According to DFT-r2SCAN, calcium palladium silicide (Ca6PdSi2) (#189) has a plasma frequency of 1.49 eV, a rms Fermi velocity of 1.65 ×10⁵ m/s, a resistivity times mean free path of 42.9 ×10⁻¹⁶ Ω m², a lowest plasma frequency of 1.17 eV, a highest plasma frequency of 1.98 eV and a resistivity times mean free path along best axis of 34.0 ×10⁻¹⁶ Ω m².

According to DFT-r2SCAN, the Ca-Au-Zn compound Ca3Au4Zn7 (#12) has a plasma frequency of 4.76 eV, a rms Fermi velocity of 6.72 ×10⁵ m/s, a resistivity times mean free path of 15.8 ×10⁻¹⁶ Ω m², a lowest plasma frequency of 4.07 eV, a highest plasma frequency of 5.50 eV and a resistivity times mean free path along best axis of 11.8 ×10⁻¹⁶ Ω m².

At the DFT-r2SCAN level, potassium plutonium palladium hydride (K2PuPd3H12) (#166) shows a plasma frequency of 3.44 eV, a rms Fermi velocity of 5.37 ×10⁵ m/s, a resistivity times mean free path of 26.0 ×10⁻¹⁶ Ω m², a lowest plasma frequency of 0.57 eV, a highest plasma frequency of 4.20 eV and a resistivity times mean free path along best axis of 17.6 ×10⁻¹⁶ Ω m².

According to DFT-r2SCAN, the Ba-Ca-Ag compound BaCa2Ag2 (#36) has a plasma frequency of 2.53 eV, a rms Fermi velocity of 3.33 ×10⁵ m/s, a resistivity times mean free path of 28.1 ×10⁻¹⁶ Ω m², a lowest plasma frequency of 2.27 eV, a highest plasma frequency of 2.66 eV and a resistivity times mean free path along best axis of 25.3 ×10⁻¹⁶ Ω m².